r2SCAN+rVV10 run on Pd3Se4 [R-3m] finished: (ρλ)_max (worst transport axis) = 28.9 ×10⁻¹⁶ Ω m²
r2SCAN+U run on CoLiRb2F6 [Immm] finished: c-axis hole effective mass = 23 m_0, mh* (∥ a) = 33 m_0, mh* (∥ b) = 39 m_0
r²SCAN run on Zn4AuCu8 [Pmm2] finished: reflectance at 450 nm = 59 %, reflectance at 550 nm = 70 %, reflectance at 633 nm = 80 %, reflectance at 650 nm = 81 %
r²SCAN run on RaAl2Sb2O7 [R32] finished: calculated Eg = 3.85 eV
r2SCAN+U run on FeCoSbO6 [P-31c] finished: atomic volume = 10.2 Å^3/atom
r²SCAN run on Cr2Ti2C3 [C2/m] finished: mean Bader effective charge QB of Ti = 1.65 e, mean Bader effective charge QB of Cr = 0.98 e, mean Bader effective charge QB of C = -1.75 e
HSE06 run on FeSr3Sb2O9 [C2/m] finished: highest Fe on-site moment magnitude within atom-centered spheres = 3.38 μ_B
r²SCAN run on Cu4MgLa5 [P4/mmm] finished: mean Bader effective charge QB of La = 1.10 e, mean Bader effective charge QB of Mg = -0.44 e, mean Bader effective charge QB of Cu = -1.26 e